Q: What does LDA give for a neutral As vacancy (next to 1 Al and 3 B) in BAl3P2As2 (P3m1) (32-atom cell)?
A: The net spin magnetization integrated over the cell is 0.937 Bohr magnetons and the largest single-site spin moment (m$_{max}$) is 0.166 Bohr magnetons.

Task: estimate the PET-MAD-S 1.6+D3(BJ) (machine-learned potential) result for a neutral missing W atom (next to 6 S) in ordered WS$_{1.5}$Se$_{0.5}$ (P3m1) (24-atom supercell, elemental reference states).
Answer: energy of formation 5.58 eV